Nb5W3 in R-3m was studied in r2SCAN meta-GGA, where its density equals 12.33 g/cm³, its energy above competing phases equals 10 meV/atom, its cohesive energy equals 7.04 eV/atom and its states at Fermi level equals 0.77 per eV per atom.
TlZnAsO4 in P21 was studied in HSE06 hybrid DFT, where its calculated least direct gap equals 4.72 eV.
Rh3Cr in No. 187 was studied in r2SCAN meta-GGA, where its calculated band gap equals 0.00 eV.
Nb4TiC4 in No. 12 was studied in r2SCAN meta-GGA, where its formation energy equals -0.77 eV per atom.
Cs2W3O12Te in No. 173 was studied in r²SCAN+rVV10, where its formation energy equals -2.23 eV per atom.
Within Boltzmann equation in r²SCAN+U, Mn3Co2O8 in No. 31 (remark: without scattering by spins) is found to have a ratio of the best direction's lattice thermal conductivity to the worst's at 300 K by the Boltzmann equation in r2SCAN+U of 2.19, a lattice thermal conductivity in its worst direction at 300 K by the Boltzmann equation in r2SCAN+U of 10.42 W/(m K) and a mean lattice thermal conductivity in r2SCAN+U at 300 K of 18.45 W/(m K).
TiNiTeO6 in No. 163 was studied in Boltzmann equation in the hybrid HSE06 (remark: without scattering by spins), where its ratio of the best direction's lattice thermal conductivity to the worst's at 300 K by the Boltzmann equation in HSE06 equals 1.25, its lattice thermal conductivity in its worst direction at 300 K by the Boltzmann equation in HSE06 equals 5.12 W/(m K), its mean lattice thermal conductivity at 300 K by the Boltzmann equation in HSE06 equals 5.97 W/(m K) and its mean lattice thermal conductivity in HSE06 at 300 K in grains of 50 nm equals 3.7 W/(m K).
The (100) facet of Ga3Cu7Th2 in No. 10 was studied in r2SCAN meta-GGA, where its surface energy equals 1.58 J/m².
Within r2SCAN meta-GGA, SnRhFe4 in No. 123 is found to have a net magnetic moment of 0.00 μB per atom.
BaGe7N10 in Pc was studied in a photodiode's simulation (drift-diffusion, with HSE06's gap and AMSET on r²SCAN's bands), where its bandwidth-efficiency product equals 0.00 GHz and its quantum efficiency at 355 nm equals 0.00 %.
La4Ba3O9 in No. 146 was studied in HSE06, of the electrons alone, at long wavelengths, where its birefringence equals 0.011 and its refractive index equals 1.930.
Within derived from AMSET without the carriers' screening of phonons (r²SCAN's bands fitted to HSE06's, with spin-orbit coupling), and from the phonons' Boltzmann equation (r²SCAN+rVV10), Y3LaS6 in No. 11 is found to have a peak figure of merit with electrons at 900 K for the lattice scaled from 300 K of 0.179.